Simulation summary

Compound	System	Method	Remark	Molybdenum 3d5/2 electron binding energy below the Fermi level after calibration against a single experimental peak [eV]	Mo 3d5/2 CLS relative to the substrate component [eV]	Initial-state contribution to the Mo 3d5/2 core-level shift relative to the substrate peak [eV]	Final-state (screening) contribution to the Mo 3d5/2 binding energy shift from the substrate line [eV]
bare Mo(110) slab	surface Mo atom (bonded to H and 10 Mo, and to 2 C of the adsorbate; 0.1 Å above the adsorbate-free surface's top heavy atom) beside intact adsorbed acetylacetone (enol), coverage 0.89 per nm²	r²SCAN ΔSCF on r²SCAN+rVV10 geometries	its lab check passed, but had no case like this	227.79	-0.10	-0.02	-0.08